Calculated properties

unsupported (010) nanosheet comprising 6 cationic layers of orthorhombic Pbcn-Hf₀.₅Zr₀.₅O₂, 2 H₂O adsorbed on each side of the slab per 26 Å² cell, Hf and Zr on alternating planes, indexed to a 4.9 × 5.7 × 5.2 Å bulk cell / r²SCAN+rVV10 (remark: not checked against measurements; it may have no barrier to the lower form; sensitive to the arrangement of H; only metastable) / average cation–OH bond length for OH coordinated to 2 cations on the lower-vacuum-level face 2.13 angstrom / mean QTAIM charge of OH bonded to 2 cations at the surface with the lower vacuum energy level -0.70 e / mean bond length of H₂O with 1 nearest-neighbour cation at the face of lower vacuum energy 2.27 angstrom / atoms-in-molecules (AIM) charge averaged over H₂O species bonded to 1 cation on the face with the lower-lying vacuum level 0.01 e